DFT results

At the PBEsol ΔSCF on r2SCAN+rVV10 geometries level, a surface Ti atom (bonded to 5 N, and to Cl of the adsorbate; 0.1 Å below the adsorbate-free surface's top heavy atom; one of 4 alike) beside intact adsorbed HfCl4 on clean (100)-oriented TiN surface (surface coverage 0.86 nm⁻²) (remark: its lab check passed, but had no case like this) shows a core-level Ti 2p3/2 binding-energy shift (relative to the substrate's own line) of 0.03 eV.
According to CCSD(T) with measured sublimation enthalpies, the reaction Mo(C6H6)2(g) + 6 CH3CH(CH3)OH(g) → Mo(s) + 6 CH3C(CH3)O(g) + 6 C2H4(g) has a reaction enthalpy at 298 K of 3.47 eV.
At the HSE06 on r2SCAN+rVV10 geometries level, polar orthorhombic (Pca21) ZrO2 with Sc on 18.8% of the cation sites and compensating vacancies on 4.69% of the O sites (σ = 0, single SQS configuration, Zr26Sc6O61) (remark: not checked against measurements; a more distorted form of the stress-free polar phase is lower) shows a calculated band gap (counting any defect levels) of 5.0 eV.
According to r2SCAN+rVV10, the point defect Ti_In in ordered In0.75Al0.25As (space group P-43m) (atomically ordered alloy) has a unpaired electrons (charge +1) of 0.0, a unpaired electrons (charge 0) of 1 and a local moment on the Ti atom (charge 0, in its PAW sphere) of 0.90 μB.
At the PBEsol ΔSCF on r2SCAN+rVV10 geometries level, a Ga atom (bonded to 2 C and Cl) of gaseous chlorodimethylgallium (GaMe2Cl) (isolated molecule) (remark: its lab check passed, but lacked some of these elements) shows a core-level Ga 2p3/2 binding-energy shift (relative to Ga bonded to 3 C in gaseous GaMe3) of 1.01 eV.
According to RPBE ΔSCF on r2SCAN+rVV10 geometries, a C atom (bonded to 3 H and P; one of 3 alike) of intact adsorbed PMe3 on bare (111)-oriented copper surface (surface coverage 1.14 nm⁻²) (remark: not checked against measurements; the hole is probably overscreened in this small cell) has a core-level C 1s binding-energy shift (relative to C bonded to 3 H and P in gaseous PMe3, after adding the adsorbate-free surface's work function) of -0.70 eV.
At the PBEsol on r2SCAN+rVV10 geometries level, a dopant–vacancy pair (La on the Hf site, O vacancy) at the head-to-tail 90° (011) domain wall in the Pca21 phase of Hf0.5Zr0.5O2 (a twin that exchanges b and c, by the operation (a,c,b), cations ordered in planes that alternate along a, charge +1, defect at (0, 0, 0) and (0.25, -0.25, -0.25) of the non-polar parent's cell, 3-fold O site, one defect per 75 Å² of wall) (remark: not checked against measurements; the periodic cell distorts the wall's potential step; uncorrected for its images' field, which can attract the wall) shows a size of its energy difference between the two domains of 0.000 eV.
According to PBEsol on HSE06 geometries, a nearest-neighbor V_Ga–F_O pair in monoclinic Ga2O3 (charge -1, spin 1/2, on the Ga site with 4 O at a mean 1.84 Å and the O site with 3 Ga at a mean 1.91 Å, about Cs symmetry, nucleus: Ga with 4 O at 1.83 to 1.87 Å, 3.23 Å from the atom with the most spin, mean of 2 alike) (remark: the isotropic part lacks core polarization) has an isotropic ⁶⁹Ga hyperfine coupling a of -4.19 MHz and an axial ⁶⁹Ga hyperfine coupling b (A∥ = a + 2b) of 0.39 MHz.
At the r2SCAN+rVV10 level, polar orthorhombic (Pca21) Hf0.5Zr0.5O2 with Ba on 3.12% of the cation sites and compensating vacancies on 1.56% of the O sites ((001) film, biaxial strain ε = +2%, one quasi-random cation arrangement in a Zr16Hf15BaO63 cell) shows an effective coordination number of Ba of 7.0, a mean bond length of Ba of 2.617 Å, an effective coordination number of Hf of 6.5, a mean bond length of Hf of 2.138 Å, an effective coordination number of Zr of 6.5 and a mean bond length of Zr of 2.153 Å.
At the LAK on r2SCAN geometries level, an O atom (bonded to 3 In and 1 Zn; to 2 In and 1 Zn without the defect; 3.26 Å from the defect) at interstitial H (charge -1; as a hydroxyl; nearest metals Zn at 2.3 Å, Ga at 2.3 Å, Zn at 2.6 Å, Zn at 2.7 Å and In at 2.7 Å) in amorphous In-Ga-Zn oxide (In:Ga:Zn = 4:2:3) (remark: such values missed their lab check; a learned potential made the glass; metals trap two of the electrons, and in HSE06 such forms are almost never as stable as charge +1; the sign means little, as η is near 1) shows a quadrupole coupling C_Q of ¹⁷O of -2.97 MHz.
At the HSE06//r2SCAN+rVV10 level, the reaction O(surface) + 2 HCl(g) → 2 Cl(surface) + H2O(g) on MgO(100), starting from the clean surface, with 0.7 O per nm² each exchanged for 2 Cl (simulation cell with a 1.41 nm² cross-section parallel to the surface) (remark: not checked against measurements) shows a mean reaction energy (from zero up to this coverage) of -0.77 eV.
According to HSE06 on r2SCAN geometries, an In atom (bonded to 5 O; 3.13 Å from the defect) at an O vacancy (charge 0; the missing O was bonded to 3 In; nearest metals In at 1.7 Å, In at 1.9 Å, In at 2.3 Å, In at 3.1 Å and Ga at 3.3 Å) in amorphous 2:1:1 indium-gallium-zinc oxide (remark: such values missed their lab check, which had only other elements; a learned potential made the glass) has a quadrupole coupling C_Q of ¹¹⁵In of 99 MHz.